Relaxed structures from a DFT study of interstitial Mo in InAl7N8 (Cm)

They can include metastable forms and reference structures, such as a clean host or a free molecule. Learned potentials proposed many of the starting structures, and made any amorphous part.

A periodic cell (Al28In4MoN32), relaxed in r2SCAN with forces of up to 0.15 eV/Å left:
65
Lattice="-5.0701 6.3149 5.4776 5.0701 6.3149 -5.4776 -5.1002 6.3149 -5.4806" pbc="T T T"
Al -0.124 11.223 -8.095
N -0.701 9.471 -7.486
Al -2.617 9.471 -7.3
Al -2.563 12.683 -7.285
N -0.657 12.739 -7.23
N -2.967 6.308 -5.463
N 1.9 6.325 -5.458
N -3.163 9.472 -5.458
In 0.013 9.471 -5.502
N 2.113 9.471 -5.491
N -2.967 12.635 -5.463
In -5.065 12.678 -5.471
N -2.62 15.786 -5.543
In -5.065 18.894 -5.471
Al -0.023 6.32 -5.418
Al -5.126 9.471 -5.448
Al -0.023 12.623 -5.418
Al 2.54 7.897 -4.551
N -0.678 7.794 -4.488
Al -2.551 7.888 -4.544
N -5.755 7.988 -4.502
N -5.755 10.955 -4.502
Al -2.551 11.055 -4.544
N -0.678 11.149 -4.488
Al -2.436 14.195 -4.545
N -5.891 14.233 -4.386
N -5.891 17.339 -4.386
Mo -4.252 15.786 -3.838
Al -5.103 7.914 -2.768
Al -5.103 11.028 -2.767
N -3.203 4.818 -2.673
Al -0.022 4.768 -2.66
N -3.212 7.891 -2.75
Al -0.034 7.892 -2.742
N 1.879 7.894 -2.748
N -3.212 11.052 -2.75
Al -0.034 11.051 -2.742
N -3.203 14.125 -2.673
N 1.879 4.768 -2.648
Al -5.194 14.035 -2.617
N -5.725 9.471 -2.047
Al -2.507 3.157 -1.854
N -0.715 6.352 -1.935
Al -7.632 9.472 -1.881
Al -2.631 9.472 -1.936
N -0.718 9.472 -1.921
N -0.715 12.591 -1.935
N -0.593 3.157 -1.809
Al -2.597 6.343 -1.821
N -5.727 12.519 -1.752
Al -7.633 12.575 -1.807
Al -2.597 12.6 -1.821
Al -0.803 9.471 -0.062
N -3.17 6.302 0.019
In -5.208 9.472 -0.025
N -2.884 9.472 -0.007
Al -2.53 4.731 0.926
Al -7.507 11.062 0.933
Al -2.655 7.831 1.014
Al -2.655 11.112 1.014
N -5.627 7.747 1.07
N -5.627 11.196 1.07
N -3.191 4.735 2.73
Al -5.092 7.86 2.818
N -3.191 7.861 2.83

A periodic cell (Al56In8MoN64), relaxed in r2SCAN with forces of up to 0.15 eV/Å left:
129
Lattice="-10.1702 -6.3149 -0.003 10.1702 -6.3149 0.003 0.0301 -6.3149 10.9582" pbc="T T T"
N -3.019 -9.472 0.019
N 1.93 -9.472 0.043
In -10.129 -6.32 0.016
N -8.025 -6.291 0.012
Al -5.102 -6.31 0.041
N -3.17 -6.326 0.028
In 0.041 -6.309 0.019
N 2.145 -6.338 0.014
Al 5.069 -6.318 0.044
N 7.001 -6.304 0.031
In -5.039 -3.157 0.003
N -2.839 -3.158 0.014
In 4.971 -3.157 0.006
Al -0.032 -9.472 0.054
Al -7.525 -7.871 0.934
Al 2.644 -4.757 0.936
Al -2.565 -11.029 0.968
Al 2.562 -11.041 0.972
N -0.672 -10.939 1.029
N -0.672 -8.006 1.029
Al -2.565 -7.915 0.967
Al 2.562 -7.903 0.972
N 4.458 -7.8 1.03
Al 7.563 -7.807 1.027
N -5.712 -4.828 1.027
Al -2.608 -4.823 1.025
N -5.669 -7.728 1.062
N 4.501 -4.901 1.065
N -0.76 -4.725 1.101
N -0.759 -1.591 1.1
Mo 0.847 -3.158 1.677
N -3.182 -11.06 2.792
Al 5.059 -11.066 2.795
Al -0.015 -11.001 2.769
N 1.906 -11.015 2.778
Al -5.09 -7.868 2.79
N -3.182 -7.886 2.792
Al -0.015 -7.945 2.769
N 1.906 -7.93 2.777
Al 5.059 -7.879 2.794
N 6.968 -7.864 2.819
N -8.28 -7.803 2.822
N -3.203 -4.766 2.817
N 1.89 -4.827 2.825
Al 5.08 -4.761 2.793
Al -0.085 -14.031 2.882
Al -0.086 -4.915 2.884
N -0.683 -3.158 3.485
Al -7.584 -9.472 3.639
N -0.719 -9.473 3.552
N -5.793 -6.304 3.555
N 4.377 -6.326 3.558
Al -2.535 -12.593 3.702
Al 2.495 -12.596 3.683
N -5.667 -9.472 3.677
Al -2.602 -9.473 3.678
Al 2.586 -9.472 3.678
N 4.504 -9.472 3.69
Al 7.573 -9.473 3.668
Al -2.536 -6.352 3.702
Al 2.494 -6.349 3.683
N -0.629 -12.524 3.756
N -0.63 -6.422 3.756
In -5.078 -12.627 5.505
N -2.971 -12.63 5.521
N 1.937 -12.611 5.532
In 5.092 -12.632 5.508
In -10.145 -9.473 5.474
N -8.044 -9.472 5.485
Al -5.117 -9.472 5.529
N -3.16 -9.472 5.527
In 0.016 -9.473 5.501
N 2.127 -9.472 5.504
Al 5.084 -9.472 5.533
N 7.048 -9.472 5.52
N -2.972 -6.315 5.521
N 1.936 -6.333 5.532
Al -0.005 -12.602 5.571
Al -0.006 -6.344 5.571
Al 2.544 -14.208 6.441
Al -7.627 -11.051 6.438
Al -2.536 -11.054 6.446
Al -2.536 -7.89 6.447
Al -2.513 -14.205 6.452
N -0.636 -14.095 6.506
N -0.662 -11.152 6.527
Al 7.657 -11.054 6.455
Al 2.567 -11.043 6.454
N -5.752 -10.935 6.505
N 4.445 -10.936 6.504
N -5.752 -8.009 6.505
N 4.445 -8.008 6.504
Al 2.567 -7.901 6.455
N -0.663 -7.794 6.527
N -0.636 -4.85 6.506
Al -5.047 -14.222 8.233
Al 5.061 -14.211 8.243
N -3.202 -11.055 8.242
N 1.916 -11.063 8.247
Al -5.109 -11.048 8.24
Al 5.123 -11.037 8.236
N -3.203 -7.89 8.242
N 1.917 -7.882 8.248
N -3.139 -14.217 8.252
Al 0.004 -14.192 8.257
N 1.922 -14.193 8.257
N -8.249 -11.066 8.254
Al 0.008 -11.063 8.254
Al 10.174 -11.067 8.26
N 7.031 -11.042 8.255
Al 0.008 -7.881 8.254
N 4.47 -9.472 8.942
N -0.685 -12.621 9.028
N -5.764 -9.472 9.024
Al -2.572 -9.472 9.03
N -0.686 -6.323 9.027
Al -7.564 -12.64 9.138
Al -2.574 -12.631 9.146
Al 2.606 -12.619 9.141
Al 7.596 -12.628 9.149
N -0.672 -9.472 9.063
Al 2.577 -9.472 9.107
Al -2.497 -15.787 9.162
N -0.564 -15.787 9.163
Al 2.5 -15.787 9.152
N -5.644 -12.638 9.151
N 4.526 -12.621 9.154
Al -0.734 -9.473 10.916
N 2.472 -9.471 10.915

A periodic cell (Al28In4MoN32), relaxed in HSE06 with forces of up to 0.25 eV/Å left:
65
Lattice="-5.0701 6.3149 5.4776 5.0701 6.3149 -5.4776 -5.1002 6.3149 -5.4806" pbc="T T T"
Al -0.125 11.222 -8.099
N -0.695 9.471 -7.493
Al -2.614 9.472 -7.3
Al -2.562 12.684 -7.283
N -0.656 12.737 -7.23
N -2.976 6.307 -5.463
N 1.9 6.332 -5.459
N -3.163 9.471 -5.457
In 0.013 9.472 -5.509
N 2.107 9.471 -5.488
N -2.976 12.636 -5.463
In -5.068 12.678 -5.469
N -2.635 15.786 -5.531
In -5.068 18.895 -5.469
Al -0.023 6.318 -5.417
Al -5.127 9.472 -5.449
Al -0.023 12.625 -5.417
N -0.675 7.798 -4.494
Al -2.55 7.886 -4.546
Al 2.541 7.9 -4.547
N -5.752 7.986 -4.503
N -5.752 10.958 -4.503
Al -2.55 11.057 -4.546
N -0.675 11.145 -4.494
Al -2.44 14.193 -4.545
N -5.887 14.232 -4.39
N -5.887 17.341 -4.39
Mo -4.273 15.786 -3.838
Al -5.103 7.915 -2.767
N -3.21 7.888 -2.752
Al -5.103 11.028 -2.767
N -3.21 11.055 -2.752
N -3.203 4.809 -2.677
Al -0.022 4.766 -2.661
Al -0.036 7.892 -2.745
N 1.879 7.896 -2.743
Al -0.036 11.05 -2.745
N -3.203 14.134 -2.677
N 1.882 4.769 -2.646
Al -5.195 14.036 -2.622
N -5.718 9.471 -2.038
N -0.71 6.351 -1.933
Al -7.629 9.472 -1.87
Al -2.631 9.471 -1.939
N -0.716 9.471 -1.915
N -0.71 12.592 -1.933
Al -2.514 3.157 -1.849
N -0.599 3.156 -1.809
Al -2.596 6.337 -1.823
N -5.725 12.521 -1.753
Al -7.632 12.573 -1.805
Al -2.596 12.606 -1.823
Al -0.791 9.471 -0.056
N -3.17 6.296 0.019
In -5.207 9.472 -0.024
N -2.873 9.472 -0.006
Al -2.529 4.728 0.931
Al -7.51 11.064 0.933
Al -2.655 7.825 1.014
Al -2.655 11.118 1.014
N -5.628 7.752 1.067
N -5.628 11.191 1.067
N -3.191 4.732 2.734
Al -5.092 7.862 2.816
N -3.188 7.859 2.831

A periodic cell (Al28In4MoN32, charge +3, net moment 1 μB), relaxed in HSE06:
65
Lattice="-5.0701 6.3149 5.4776 5.0701 6.3149 -5.4776 -5.1002 6.3149 -5.4806" pbc="T T T"
Al -0.149 11.229 -8.082
N -0.622 9.472 -7.512
Al -2.574 9.472 -7.3
Al -2.526 12.687 -7.277
N -0.611 12.734 -7.22
N -2.958 6.317 -5.465
N 1.964 6.346 -5.463
N -3.118 9.472 -5.466
In 0.043 9.472 -5.487
N 2.135 9.472 -5.464
In -5.052 12.637 -5.485
N -2.958 12.627 -5.465
Al 0.043 6.331 -5.417
Al -5.076 9.472 -5.428
N -2.845 15.787 -5.35
Al -2.516 7.9 -4.553
Al -2.516 11.045 -4.553
N -0.639 7.787 -4.497
Al 2.574 7.916 -4.509
N -5.724 7.99 -4.476
N -5.724 10.955 -4.476
N -0.64 11.157 -4.497
Al -2.322 14.07 -4.531
N -5.768 14.313 -4.424
N -5.767 17.261 -4.424
Mo -4.222 15.787 -3.947
N -3.189 4.7 -2.755
N -3.194 7.874 -2.758
N -3.195 11.071 -2.758
N -3.189 14.244 -2.755
Al 0.051 4.757 -2.665
N 1.964 4.773 -2.667
Al -5.09 7.929 -2.743
Al -0.011 7.88 -2.746
N 1.906 7.904 -2.696
Al -5.09 11.016 -2.743
Al -0.011 11.064 -2.746
Al -5.219 14.031 -2.605
N -0.695 6.321 -1.951
N -5.741 9.472 -1.951
Al -2.605 9.472 -2.006
N -0.695 12.624 -1.951
N -0.688 9.472 -1.933
Al -2.418 3.157 -1.764
N -0.53 3.157 -1.802
Al -2.574 6.329 -1.832
Al -7.633 9.472 -1.823
Al -7.596 12.573 -1.799
Al -2.574 12.615 -1.832
N -5.681 12.525 -1.742
Al -0.913 9.472 -0.128
N -3.106 6.284 0.014
In -5.03 9.472 -0.015
N -2.83 9.472 -0.024
In -10.122 12.622 -0.007
Al -5.027 6.299 0.06
Al -7.392 11.189 0.947
Al -2.496 4.714 0.968
N -5.557 7.775 1.045
Al -2.6 7.81 1.006
Al -2.6 11.134 1.006
N -5.557 11.169 1.045
N -3.164 4.725 2.782
Al -5.019 7.873 2.813
N -3.106 7.857 2.811

A periodic cell (Al28In4MoN32, charge +3, net moment 3 μB), relaxed in HSE06 with forces of up to 0.15 eV/Å left:
65
Lattice="-5.0701 6.3149 5.4776 5.0701 6.3149 -5.4776 -5.1002 6.3149 -5.4806" pbc="T T T"
Al -0.172 11.239 -8.063
N -0.634 9.472 -7.509
Al -2.585 9.472 -7.296
Al -2.532 12.699 -7.274
Al -2.575 15.787 -7.277
N -0.616 12.745 -7.218
N -2.953 6.307 -5.463
N 1.965 6.347 -5.467
N -3.114 9.472 -5.462
In 0.051 9.472 -5.483
N 2.14 9.472 -5.461
In -5.046 12.643 -5.485
N -2.953 12.637 -5.463
Al 0.043 6.326 -5.414
Al -5.071 9.472 -5.424
N -2.825 15.787 -5.367
Al -2.514 7.89 -4.555
Al -2.514 11.054 -4.555
Al -2.321 14.112 -4.555
N -0.638 7.788 -4.503
Al 2.576 7.914 -4.507
N -5.721 7.986 -4.48
N -5.721 10.958 -4.48
N -0.638 11.156 -4.503
N -5.764 14.319 -4.431
N -5.764 17.256 -4.431
Mo -4.259 15.787 -3.869
N -3.189 4.698 -2.756
N -3.193 7.87 -2.761
Al -0.009 7.88 -2.753
N -3.193 11.074 -2.761
Al -0.009 11.065 -2.753
N -3.189 14.246 -2.756
Al 0.056 4.759 -2.665
N 1.971 4.777 -2.666
Al -5.089 7.933 -2.746
N 1.904 7.906 -2.702
Al -5.089 11.012 -2.746
Al -5.242 14.02 -2.585
N -0.689 6.322 -1.951
N -5.74 9.472 -1.963
Al -2.608 9.472 -2.015
N -0.689 12.623 -1.951
N -0.687 9.472 -1.939
Al -2.403 3.157 -1.751
N -0.522 3.157 -1.8
Al -2.567 6.329 -1.834
Al -7.602 12.561 -1.796
Al -2.567 12.615 -1.835
N -5.686 12.514 -1.74
Al -0.926 9.472 -0.142
N -3.105 6.282 0.011
In -5.045 9.472 -0.024
N -2.833 9.472 -0.028
In -10.116 12.617 -0.008
Al -5.027 6.303 0.064
Al -7.391 11.148 0.923
Al -2.494 4.716 0.971
N -5.549 7.775 1.049
Al -2.606 7.811 1.002
Al -2.606 11.133 1.002
N -5.549 11.169 1.049
N -3.166 4.724 2.776
Al -5.014 7.871 2.813
N -3.099 7.853 2.811

A periodic cell (Al28In4MoN32, charge +6), relaxed in DD-RSH-CAM:
65
Lattice="-5.0701 6.3149 5.4776 5.0701 6.3149 -5.4776 -5.1002 6.3149 -5.4806" pbc="T T T"
Al 0.167 11.131 -8.134
N -0.799 9.459 -7.584
Al -2.501 12.629 -7.354
N -0.599 12.603 -7.362
Al -2.868 9.46 -7.128
Al -4.706 15.774 -5.745
Al -0.137 6.444 -5.543
N 1.816 6.402 -5.532
In 0.012 9.459 -5.467
N 2.098 9.459 -5.509
Al -0.137 12.474 -5.543
In -5.031 12.576 -5.522
N -2.918 12.619 -5.489
N -2.875 15.774 -5.503
Al -5.173 9.459 -5.374
N -3.233 9.459 -5.358
Al 2.532 7.876 -4.562
N -0.711 7.816 -4.493
N -5.765 7.94 -4.484
Al -2.564 7.893 -4.484
N -5.765 10.978 -4.484
Al -2.564 11.025 -4.484
N -0.711 11.102 -4.493
Al -2.43 14.135 -4.532
N -5.562 14.421 -4.521
N -5.564 17.126 -4.52
N -3.066 4.712 -2.751
N 1.902 7.846 -2.758
Al -5.06 7.885 -2.773
Al 0.001 7.856 -2.777
Al -5.06 11.033 -2.773
Al 0.001 11.062 -2.777
N -3.065 14.207 -2.751
N 1.916 4.681 -2.727
N -3.163 7.908 -2.67
N -3.163 11.01 -2.67
Al -4.902 14.102 -2.657
Al -0.08 4.735 -2.623
N -5.76 9.459 -2.099
Al -7.616 9.459 -2.014
N -0.691 6.329 -1.95
Al -7.57 12.604 -1.877
N -5.669 12.63 -1.884
N -0.69 12.59 -1.95
Al -2.457 3.144 -1.815
N -0.551 3.144 -1.778
Al -2.562 6.337 -1.816
Al -2.451 9.459 -1.829
N -0.528 9.459 -1.846
Al -2.562 12.582 -1.816
N -3.254 6.202 -0.055
In -5.346 9.459 -0.148
N -7.988 12.614 -0.012
In -10.102 12.657 -0.044
N -2.967 9.459 0.199
Al -2.538 4.728 0.916
Al -3.449 7.703 0.922
Al -7.5 11.099 0.945
Al -3.448 11.215 0.922
N -5.476 7.73 0.992
N -5.477 11.188 0.992
Mo -1.463 9.458 1.548
N -3.168 4.758 2.72
N -3.153 7.923 2.75
Al -5.15 7.869 2.855

A periodic cell (Al28In4MoN32, charge +5, net moment 1 μB), relaxed in DD-RSH-CAM with forces of up to 0.16 eV/Å left:
65
Lattice="-5.0701 6.3149 5.4776 5.0701 6.3149 -5.4776 -5.1002 6.3149 -5.4806" pbc="T T T"
Al -0.216 11.183 -8.042
N -0.649 9.472 -7.464
Al -2.59 9.473 -7.274
Al -2.522 12.691 -7.275
N -0.604 12.723 -7.224
N -2.966 6.328 -5.471
N 1.977 6.329 -5.455
N -3.133 9.472 -5.454
In 0.037 9.472 -5.452
N 2.133 9.472 -5.462
In -5.059 12.631 -5.483
N -2.966 12.617 -5.471
Al 0.053 6.331 -5.42
Al -5.081 9.472 -5.413
N -2.969 15.787 -5.368
Al -2.518 7.914 -4.562
Al -2.518 11.031 -4.562
N -0.647 7.768 -4.495
Al 2.575 7.912 -4.514
N -5.732 7.983 -4.471
N -5.732 10.961 -4.471
N -0.647 11.176 -4.495
Al -2.273 13.935 -4.464
N -5.663 14.402 -4.428
N -5.663 17.172 -4.428
Mo -4.098 15.787 -4.02
N -3.24 4.628 -2.801
N -3.201 7.869 -2.764
Al -0.022 7.87 -2.753
N -3.201 11.075 -2.764
Al -0.022 11.075 -2.752
N -3.24 14.316 -2.801
Al 0.07 4.753 -2.66
N 1.987 4.772 -2.669
Al -5.095 7.919 -2.746
N 1.896 7.892 -2.703
Al -5.095 11.025 -2.746
Al -5.287 14.076 -2.565
N -0.712 6.306 -1.956
N -5.751 9.472 -1.953
Al -2.609 9.472 -2.036
N -0.712 12.639 -1.956
Al -7.622 9.472 -1.947
N -0.694 9.472 -1.946
N -0.517 3.157 -1.801
Al -2.577 6.372 -1.801
Al -7.592 12.568 -1.798
Al -2.577 12.572 -1.801
Al -2.385 3.157 -1.73
N -5.674 12.536 -1.747
Al -0.961 9.472 -0.169
N -3.093 6.3 0.023
In -5.018 9.472 -0.028
N -2.824 9.472 -0.019
In -10.129 12.628 -0.006
Al -5.017 6.298 0.057
Al -2.495 4.718 0.963
N -5.549 7.786 1.045
Al -2.601 7.825 1.016
Al -2.6 11.12 1.016
N -5.549 11.159 1.045
Al -7.344 11.324 1.014
N -3.174 4.737 2.775
Al -5 7.877 2.818
N -3.083 7.857 2.809

A periodic cell (Al28In4MoN32, charge +4), relaxed in DD-RSH-CAM with forces of up to 0.12 eV/Å left:
65
Lattice="-5.0701 6.3149 5.4776 5.0701 6.3149 -5.4776 -5.1002 6.3149 -5.4806" pbc="T T T"
Al -0.161 11.185 -8.065
N -0.645 9.472 -7.474
Al -2.579 9.473 -7.285
Al -2.517 12.681 -7.276
N -0.602 12.715 -7.226
N -2.962 6.331 -5.468
N 1.97 6.335 -5.456
N -3.132 9.472 -5.46
In 0.036 9.472 -5.465
N 2.133 9.472 -5.465
In -5.059 12.634 -5.48
N -2.962 12.613 -5.468
Al 0.048 6.334 -5.42
Al -5.088 9.472 -5.422
N -2.894 15.788 -5.383
Al -2.519 7.916 -4.556
Al -2.519 11.029 -4.556
N -0.645 7.775 -4.488
Al 2.574 7.914 -4.517
N -5.73 7.988 -4.47
N -5.731 10.957 -4.47
N -0.645 11.169 -4.488
Al -2.29 13.953 -4.457
N -5.714 14.358 -4.419
N -5.715 17.216 -4.419
Mo -4.115 15.789 -4.111
N -3.223 4.657 -2.777
N -3.198 7.871 -2.759
N -3.198 11.073 -2.759
N -3.223 14.287 -2.778
Al 0.061 4.753 -2.66
N 1.971 4.772 -2.667
Al -5.092 7.918 -2.743
Al -0.022 7.874 -2.743
N 1.901 7.894 -2.7
Al -5.092 11.027 -2.744
Al -0.022 11.071 -2.743
Al -5.234 14.074 -2.587
N -0.709 6.31 -1.952
N -5.741 9.472 -1.953
Al -2.609 9.472 -2.018
N -0.709 12.635 -1.952
Al -7.614 9.472 -1.927
N -0.695 9.472 -1.928
Al -2.417 3.157 -1.76
N -0.532 3.157 -1.803
Al -2.584 6.347 -1.813
Al -7.587 12.578 -1.798
Al -2.584 12.598 -1.814
N -5.672 12.543 -1.748
Al -0.947 9.472 -0.134
N -3.1 6.294 0.022
In -5.026 9.472 -0.017
N -2.83 9.472 -0.02
In -10.129 12.625 -0.002
Al -5.022 6.295 0.057
Al -2.496 4.716 0.961
N -5.556 7.778 1.046
Al -2.594 7.819 1.017
Al -2.594 11.126 1.017
N -5.557 11.167 1.046
Al -7.361 11.306 1.02
N -3.17 4.735 2.778
Al -5.009 7.877 2.818
N -3.099 7.858 2.811

A periodic cell (Al28In4MoN32, charge +2, net moment 2 μB), relaxed in DD-RSH-CAM with forces of up to 0.20 eV/Å left:
65
Lattice="-5.0701 6.3149 5.4776 5.0701 6.3149 -5.4776 -5.1002 6.3149 -5.4806" pbc="T T T"
Al -0.172 11.24 -8.098
N -0.67 9.472 -7.521
Al -2.614 9.472 -7.307
Al -2.562 12.687 -7.277
Al -2.595 15.786 -7.276
N -0.648 12.735 -7.223
N -2.984 6.309 -5.464
N 1.921 6.351 -5.469
N -3.152 9.472 -5.466
In 0.004 9.472 -5.5
N 2.099 9.471 -5.474
In -5.084 12.642 -5.483
N -2.984 12.633 -5.463
Al 0.002 6.331 -5.417
Al -5.117 9.471 -5.436
N -2.813 15.786 -5.379
Al -2.55 7.892 -4.552
Al -2.55 11.051 -4.551
N -0.676 7.79 -4.495
Al 2.54 7.917 -4.517
N -5.758 7.995 -4.481
N -5.758 10.948 -4.48
N -0.676 11.153 -4.495
Al -2.366 14.115 -4.545
N -5.846 14.269 -4.414
N -5.846 17.303 -4.414
Mo -4.313 15.786 -3.904
N -3.225 7.877 -2.755
N -3.225 11.066 -2.755
N -3.211 4.725 -2.748
Al 0.005 4.76 -2.669
N 1.913 4.774 -2.662
Al -5.121 7.931 -2.747
Al -0.044 7.884 -2.746
N 1.873 7.906 -2.704
Al -5.121 11.012 -2.747
Al -0.044 11.059 -2.746
N -3.211 14.218 -2.748
Al -5.242 14.018 -2.621
N -0.724 6.328 -1.953
N -5.763 9.471 -1.971
Al -2.636 9.471 -1.985
N -0.724 12.615 -1.953
N -0.725 9.471 -1.923
Al -2.475 3.156 -1.788
N -0.577 3.157 -1.808
Al -2.605 6.319 -1.84
Al -7.632 12.571 -1.8
Al -2.604 12.623 -1.84
N -5.718 12.523 -1.745
Al -0.915 9.471 -0.101
N -3.149 6.277 0.008
In -5.105 9.472 -0.011
N -2.864 9.472 -0.018
In -10.154 12.616 -0.005
Al -5.068 6.297 0.061
Al -7.436 11.143 0.933
Al -2.53 4.711 0.961
N -5.592 7.76 1.048
Al -2.642 7.804 1.005
Al -2.642 11.139 1.005
N -5.592 11.183 1.048
N -3.196 4.723 2.774
Al -5.064 7.868 2.809
N -3.157 7.855 2.816

A periodic cell (Al28In4MoN32, charge +1, net moment 1 μB), relaxed in DD-RSH-CAM:
65
Lattice="-5.0701 6.3149 5.4776 5.0701 6.3149 -5.4776 -5.1002 6.3149 -5.4806" pbc="T T T"
Al -0.155 11.217 -8.114
N -0.69 9.471 -7.499
Al -2.617 9.472 -7.306
Al -2.561 12.679 -7.281
Al -2.577 15.786 -7.295
N -0.647 12.725 -7.236
N -2.981 6.311 -5.465
N 1.909 6.347 -5.462
N -3.155 9.471 -5.461
In 0.005 9.471 -5.503
N 2.102 9.472 -5.47
N -2.981 12.632 -5.465
In -5.081 12.655 -5.481
In -5.081 18.918 -5.481
Al -0.011 6.332 -5.42
Al -5.117 9.471 -5.438
Al -0.011 12.611 -5.42
N -2.718 15.786 -5.441
Al -2.411 14.151 -4.553
N -0.675 7.795 -4.489
Al -2.548 7.888 -4.548
Al 2.541 7.911 -4.523
N -5.755 7.992 -4.488
N -5.755 10.951 -4.488
Al -2.548 11.055 -4.548
N -0.675 11.148 -4.489
N -5.874 14.25 -4.421
N -5.874 17.322 -4.421
Mo -4.291 15.786 -3.854
Al -5.113 7.923 -2.755
N -3.219 7.882 -2.754
Al -5.113 11.02 -2.755
N -3.219 11.061 -2.754
N -3.175 4.753 -2.712
Al -0.012 4.767 -2.673
N 1.893 4.77 -2.661
Al -0.039 7.887 -2.74
N 1.879 7.899 -2.716
Al -0.039 11.056 -2.74
N -3.175 14.19 -2.712
Al -5.225 14.04 -2.637
N -5.741 9.472 -1.996
Al -2.633 9.472 -1.961
N -0.718 6.337 -1.946
N -0.72 9.471 -1.913
N -0.718 12.606 -1.946
Al -2.479 3.157 -1.794
N -0.578 3.157 -1.806
Al -2.599 6.323 -1.834
N -5.717 12.533 -1.758
Al -7.631 12.579 -1.803
Al -2.599 12.619 -1.834
Al -0.884 9.471 -0.075
N -3.161 6.281 0.015
In -5.149 9.472 -0.01
N -2.877 9.471 -0.014
Al -7.481 11.107 0.925
Al -2.529 4.717 0.954
N -5.612 7.751 1.048
Al -2.649 7.812 1.004
Al -2.649 11.131 1.004
N -5.612 11.192 1.048
N -3.191 4.729 2.762
Al -5.082 7.862 2.804
N -3.177 7.858 2.817

A periodic cell (Al28In4MoN32), relaxed in DD-RSH-CAM:
65
Lattice="-5.0701 6.3149 5.4776 5.0701 6.3149 -5.4776 -5.1002 6.3149 -5.4806" pbc="T T T"
Al -0.123 11.217 -8.107
N -0.696 9.472 -7.494
Al -2.614 9.472 -7.305
Al -2.56 12.68 -7.282
N -0.653 12.73 -7.235
N -2.975 6.308 -5.464
N 1.901 6.333 -5.456
N -3.161 9.471 -5.46
In 0.009 9.471 -5.508
N 2.106 9.471 -5.485
N -2.975 12.635 -5.464
In -5.072 12.676 -5.471
N -2.618 15.786 -5.522
In -5.072 18.897 -5.471
Al -0.023 6.323 -5.417
Al -5.128 9.471 -5.447
Al -0.023 12.62 -5.417
N -0.675 7.798 -4.49
Al -2.548 7.885 -4.546
Al 2.541 7.903 -4.544
N -5.753 7.988 -4.5
N -5.753 10.955 -4.5
Al -2.548 11.058 -4.546
N -0.675 11.145 -4.489
Al -2.439 14.19 -4.546
N -5.889 14.233 -4.394
N -5.889 17.34 -4.394
Mo -4.27 15.787 -3.842
Al -5.104 7.917 -2.766
N -3.212 7.889 -2.752
Al -5.104 11.026 -2.766
N -3.212 11.053 -2.752
N -3.193 4.803 -2.678
Al -0.023 4.769 -2.666
N 1.879 4.769 -2.651
Al -0.037 7.891 -2.742
N 1.881 7.895 -2.738
Al -0.037 11.051 -2.742
N -3.193 14.14 -2.678
Al -5.193 14.041 -2.629
N -5.719 9.471 -2.035
N -0.712 6.35 -1.936
Al -7.63 9.471 -1.863
Al -2.63 9.471 -1.936
N -0.719 9.471 -1.915
N -0.712 12.593 -1.936
Al -2.511 3.157 -1.841
N -0.597 3.157 -1.811
Al -2.597 6.336 -1.825
N -5.723 12.527 -1.757
Al -7.63 12.578 -1.804
Al -2.597 12.607 -1.825
Al -0.811 9.471 -0.055
N -3.169 6.295 0.021
In -5.214 9.471 -0.017
N -2.881 9.471 -0.007
Al -2.529 4.725 0.934
Al -7.509 11.068 0.932
Al -2.651 7.827 1.011
Al -2.651 11.116 1.011
N -5.628 7.746 1.065
N -5.628 11.197 1.064
N -3.189 4.733 2.739
Al -5.093 7.859 2.812
N -3.191 7.859 2.826

A periodic cell (Al28In4MoN32, charge +4, net moment 2 μB), relaxed in DD-RSH-CAM with forces of up to 0.13 eV/Å left:
65
Lattice="-5.0701 6.3149 5.4776 5.0701 6.3149 -5.4776 -5.1002 6.3149 -5.4806" pbc="T T T"
Al -0.206 11.202 -8.067
N -0.631 9.457 -7.505
Al -2.592 9.457 -7.295
Al -2.534 12.677 -7.28
Al -2.569 15.772 -7.334
N -0.617 12.719 -7.228
N 1.97 6.323 -5.467
N -3.119 9.457 -5.465
In 0.039 9.457 -5.475
N 2.134 9.457 -5.462
In -5.06 12.618 -5.494
N -2.965 12.613 -5.473
Al 0.044 6.311 -5.422
Al -5.074 9.457 -5.422
N -2.919 15.772 -5.341
Al -2.517 7.881 -4.564
Al -2.517 11.032 -4.563
N -0.643 7.761 -4.506
Al 2.573 7.9 -4.51
N -5.729 7.971 -4.479
N -5.729 10.942 -4.479
N -0.643 11.152 -4.506
Al -2.314 14.035 -4.546
N -5.717 14.351 -4.442
N -5.717 17.192 -4.442
Mo -4.182 15.772 -3.896
N -3.209 4.651 -2.776
N -3.201 7.855 -2.768
Al -0.018 7.858 -2.759
N -3.201 11.059 -2.768
Al -0.018 11.056 -2.759
N -3.209 14.263 -2.776
Al 0.056 4.742 -2.678
N 1.976 4.758 -2.679
Al -5.097 7.914 -2.749
N 1.897 7.887 -2.701
Al -5.097 11 -2.75
Al -5.277 14.027 -2.59
N -0.703 6.297 -1.964
N -5.753 9.457 -1.955
Al -2.608 9.457 -2.032
N -0.692 9.457 -1.953
N -0.703 12.616 -1.964
N -0.515 3.142 -1.806
Al -2.576 6.327 -1.832
N -5.687 12.509 -1.751
Al -7.605 12.551 -1.803
Al -2.576 12.587 -1.832
Al -2.384 3.142 -1.732
Al -0.938 9.457 -0.167
N -3.1 6.275 0.011
In -5.016 9.457 -0.028
N -2.822 9.457 -0.031
In -10.13 12.61 -0.017
N -8.035 12.616 0.004
Al -5.027 6.288 0.055
Al -7.384 11.193 0.932
Al -2.497 4.699 0.967
N -5.564 7.768 1.034
Al -2.595 7.801 0.999
N -5.564 11.146 1.034
Al -2.595 11.112 0.999
N -3.173 4.712 2.777
N -3.094 7.841 2.799
Al -5.014 7.857 2.799
